First-principles data

- adsorbate-free Mo(110), surface Mo atom (bonded to 10 Mo, and to Cl and Hf of the adsorbate; 0.1 Å above the adsorbate-free surface's top heavy atom; one of 4 alike) beside intact adsorbed HfCl4, coverage 0.89 per nm²: r2SCAN+rVV10 length of the shortest molybdenum–molybdenum bond 2.70 Å, longest Mo–Mo bond length 3.23 Å, molybdenum–chlorine bond distance to the adsorbate 2.55 Å, molybdenum–hafnium bond distance to the adsorbate 2.81 Å